| Compound | Theory | Remark | Electron injection barrier [eV] | Hole injection barrier [eV] | experiment |
|---|---|---|---|---|---|
| TiN (100) (Fm-3m) contact to ZnGa2O4 (100) (Fd-3m) | r²SCAN+rVV10 with HSE06 band edges | this method failed a lab check: a barrier's change between two metals on one substrate | 0.251 | 4.17 | - |
| TiS3 monolayer/ZrN (100) interface | r²SCAN+rVV10 with HSE06 band edges | the sheet didn't stay whole; this method failed a lab check: a barrier's change between two contacts, against spectra | 0.134 | 0.982 | - |
| Pm-3m HoHg(111) on P63mc BeO(10-10) | r²SCAN+rVV10 with HSE06 band edges | this method failed a lab check: a barrier's change between two metals on one substrate; 4f levels left out | 4.18 | 5.41 | - |
| Co2Si (001) (Pnma) contact to AlN (11-20) (P6_3mc) | r²SCAN+rVV10 with HSE06 band edges | this method failed a lab check: a barrier's change between two metals on one substrate | 2.82 | 2.83 | - |
| HgIn (10-14) (R-3m) contact to RbTbSe2 (0001) (R-3m) | r²SCAN+rVV10 with HSE06 band edges | this method failed a lab check: a barrier's change between two metals on one substrate; 4f levels left out | 0.902 | 1.64 | - |
| Zn (0001) (P6_3/mmc) contact to Ge2Sb2Te5 (0001) (P-3m1) | r²SCAN+rVV10 with HSE06 band edges | this method failed a lab check: a barrier's change between two metals on one substrate | -0.103 | 0.435 | - |
| I41/amd Mo2N(100) on F-43m AlAs(110) | r²SCAN+rVV10 with HSE06 band edges | this method failed a lab check: a barrier's change between two metals on one substrate | 0.950 | 1.03 | - |
| P63/mmc Mg(0001) on F-43m ZnSe(110) | r²SCAN+rVV10 with HSE06 band edges | this method failed a lab check: a barrier's change between two metals on one substrate | 0.489 | 1.85 | Mg on ZnSe: Schottky barrier for electrons = 0.7 eV (300 K, vacuum cleaved, photoresponse) |